{"compound": "pristine monoclinic HfO2(-111)", "system": "C atom (bonded to H, 2 C and Mg; one of 3 alike) of intact adsorbed MgCp2, surface coverage 0.76 nm⁻²", "method": "PBEsol ΔSCF on r²SCAN+rVV10 geometries", "remark": "its lab check passed, but had no case like this; partly dissociated, with a bond stretched by over 18%", "core-level C 1s binding energy (from the vacuum level of the adsorbate-free surface, calibrated to one measured line) [eV]": 289.37}
{"compound": "α-cristobalite SiO2(101) with 4.9 Q3 silanols (single Si-OH) per nm²", "system": "reaction O-Cu(acac)* + HCOOH → O-Cu(O2CH)* + Hacac (co-reactant's ligand exchange; following O-H* + Cu(acac)2 → O-Cu(acac)* + Hacac; the grafted Cu is bonded to one O of the surface), 1.63 nm² supercell", "method": "r²SCAN+rVV10", "length of the new Cu-O bond in the product [Å]": 1.83}
{"compound": "Si(001)-2×1 with all other surface sites capped by H", "system": "band of the symmetric Ge-H stretch of GeH3 bonded to Si (one mode per cell) at the reacting site after the step Ge2H6(g) → GeH3* + GeH3* (at the two atoms of one dimer (bare Si and bare Sn)), 2.4 nm² surface cell", "method": "PBEsol", "remark": "the product may have lower forms", "harmonic wavenumber [cm-1]": 2058}